Simulation summary

monoclinic Cs2RbI3Br6 (C2/m, monoclinic) was studied in r2SCAN+D3(BJ) (remark: doubtful: it includes the strain energy of another functional's geometry), where its ΔH_mix relative to CsIBr2 (R-3m) and RbIBr2 (R-3m) equals 0.421 meV atom⁻¹.

A thin film exposing the (11-20) face of Li2TlAsI6 (thickness ≈ 11 Å, indices referred to the ordered cell, Cl substituted for the outermost I) was studied in HSE06 hybrid DFT (remark: doubtful: a label or description may not fit the structure that was computed), where its theoretical E_gap equals 2.46 eV.

Within HSE06+D3(BJ), a 2D form of orthorhombic scandium oxide bromide (Pmmn, orthorhombic) (1-layer slab) is found to have an ionization potential of 8.07 eV.

rhombohedral Zr2V3Ir (R-3m, rhombohedral) was studied in GGA-PBEsol, where its theoretical E_gap equals 0.00 eV.

Cs2TeCl4I2 (I4/mmm) was studied in DD-r2SCANH, where its theoretical largest energy gap near the Fermi level equals 3.383 eV and its theoretical E_LUMO − E_HOMO equals 3.383 eV.

Within GGA-PBEsol, the V_Sr^{×} defect in orthorhombic SrCuInS3 (Cmcm, orthorhombic) (36-site supercell, all Δμ = 0 relative to the elemental phases) is found to have a formation enthalpy of 5.25 eV.

Within r2SCAN+D3(BJ), monoclinic ZrHf2Se5S (Cm, monoclinic) is found to have a bulk modulus K of 35 GPa.

Within r2SCAN+D3(BJ), the O_C defect (next to 3 Hf and 3 Zr) in rhombohedral Hf3ZrC2N2 (R3m, rhombohedral) (substituted fraction x = 1/8) is found to have a substitution energy E_sub of -2.97 eV.

Within r2SCAN meta-GGA, the (11-20) surface of SrIn5 (P6/mmm) (10.3 Å film) is found to have a surface energy γ of 0.53 J m-2.

A 2D form of monoclinic HfPtSe3Te (Cm, monoclinic) (2L) was studied in r2SCAN meta-GGA (remark: doubtful), where its CBM depth below vacuum equals 4.72 eV.

Within HSEsol, cubic Ti2Ni (Fd-3m, cubic) is found to have a mean density of states in a window of roughly ±0.4 eV centred on E_F of 0.538 states/eV per atom.

Within r2SCAN+D3(BJ), the V_Pt^{×} defect (site 4 of 4) in trigonal HfPt4Se9Te (P3m1, trigonal) (45-site supercell, all Δμ = 0 relative to the elemental phases) is found to have a formation enthalpy of 3.82 eV.